Q: What does r2SCAN+rVV10 give for Sc4SnTe3 (I4/mmm)?
A: The heat of formation is -1.20 eV per atom.

Q: What does hybrid DFT (HSE06) give for Li2HfO3 (Cmmm)?
A: The heat of formation is -2.88 eV per atom.
In the lab, Li2HfO3 (monoclinic, C2/c) shows a formation enthalpy of -1774 kJ/mol (298 K).

Task: estimate the DFT (r2SCAN) result for Al53SbN54 (R3).
Answer: heat of formation -1.56 eV per atom

Task: estimate the DFT (r2SCAN) result for VCo (Pm-3m).
Answer: heat of formation -0.15 eV per atom

Task: estimate the DFT (r2SCAN) result for Y2Ta3Si4 (Pnma).
Answer: heat of formation -0.80 eV per atom

Q: What does r2SCAN+U give for Lu2V2O7 (P-1)?
A: The heat of formation is -3.15 eV per atom.

Q: What does DFT (r2SCAN) give for 3R beta-CuSCN?
A: The heat of formation is 0.14 eV per atom.

Task: estimate the DFT (r2SCAN) result for Re2Fe3Al4 (C2/m).
Answer: heat of formation -0.17 eV per atom

Q: What does DFT (r2SCAN) give for SrCa2Ag (Cmcm)?
A: The heat of formation is -0.16 eV per atom.

Q: What does DFT (r2SCAN) give for Ti47In16Sn (Cm)?
A: The heat of formation is -0.19 eV per atom.

Task: estimate the r2SCAN+rVV10 result for MnSbSe4 (P2/m).
Answer: heat of formation -0.43 eV per atom

Q: What does r2SCAN+rVV10 give for Sr4Ni (Cmcm)?
A: The heat of formation is 0.03 eV per atom.

Task: estimate the DFT (r2SCAN) result for Mg16FeCo15Ge16 (I-42m).
Answer: heat of formation -0.20 eV per atom

Q: What does r2SCAN+rVV10 give for In2BiTe (P-3m1)?
A: The heat of formation is -0.18 eV per atom.

Q: What does HSE06+D3 give for CaPbCl4 (C2/m)?
A: The heat of formation is -1.97 eV per atom.

Q: What does DFT (r2SCAN) give for NiPt15Si24 (P3m1)?
A: The heat of formation is -0.52 eV per atom.